DFT results

* ordered Mg₀.₅Zn₀.₅Se [#160]: MACE-MPA-0 (machine-learned potential) atomic volume 25.5 Å3/atom
* ZrIn₃N₄ [#221]: MACE-MPA-0 (machine-learned potential) atomic volume 13.1 Å3/atom
* AgGaC [#216]: PET-OMAD-S (machine-learned potential) (remark: without LO-TO splitting) highest phonon wavenumber at q = 0 (without LO–TO splitting) 164 cm⁻¹
* InB₂N₃ [#63]: rev-vdW-DF2 harmonic mean of the directional hole effective masses 0.552 m₀
* Sr₂GaNbN₄ [#99]: GGA-PBE (remark: doubtful) effective mass of electrons 0.34 m₀
* SrB₆ [#221], -1.6% strain applied along the [110] axis: vdW-DF-C09 (remark: without LO-TO splitting) highest phonon wavenumber at q = 0 (without LO–TO splitting) 1274 cm⁻¹
* Hg₄Zn₄S₅Se₃ [#8], +1% strain applied along the [100] axis: Stillinger-Weber (force field) atomic volume 23.6 Å3/atom
* HfW₂Si₆ [#12]: LDA (VWN) calculated band gap Eg 0.00 eV